Computed values

Formula & Space group & lab value & Method & G-modulus [GPa] & E [GPa] \\
\hline
BaLu$_2$Hf$_4$S$_{12}$ & P-3 & - & r2SCAN+rVV10 & 25 & 61 \\
Mn$_8$Si$_3$Sb$_3$ & Fmm2 & - & DFT (r2SCAN) & 40 & 95 \\
Y$_{23}$Ir$_{20}$ & R-3m & - & DFT (r2SCAN) & 51 & 135 \\
ScZr2N2 & R-3m & - & DFT (r2SCAN) & 106 & 264 \\
Ti$_2$TaW$_2$C$_5$ & P6$_3$/mmc & - & DFT (r2SCAN) & 226 & 550 \\
YNi$_3$Zn$_9$ & C2/m & - & DFT (r2SCAN) & 53 & 137 \\
strontium fluoroiodide (SrIF) & P4/nmm & - & r2SCAN+rVV10 & 17 & 41 \\
theta-aluminum oxide & C2/m & Al2O3 (corundum, R-3c): shear modulus 163 GPa (polycrystal, 298 K); Al2O3 (phase not stated): Young's modulus 370 GPa (ceramic, 96% purity) & DFT (r2SCAN) & 113 & 287 \\
PbIr$_2$S$_4$ & Fd-3m & - & DFT (r2SCAN) & 17 & 48 \\
Ca$_3$CdS$_4$ & Pm-3m & - & DFT (r2SCAN) & 41 & 101 \\
HfRe2 & P63/mmc & - & DFT (r2SCAN) & 81 & 222 \\
YRh$_2$Si$_2$ & I4/mmm & - & DFT (r2SCAN) & 96 & 242 \\
Ni8PtGa18S36 & C2/m & - & r2SCAN+rVV10 & 26 & 66 \\
Ti$_3$InB & Pm-3m & - & DFT (r2SCAN) & 101 & 241 \\
AlNbO$_3$ & P2$_1$ & - & DFT (r2SCAN) & 78 & 203 \\
Na$_2$Lu$_4$Si$_8$PN$_{17}$ & Cm & - & DFT (r2SCAN) & 105 & 267 \\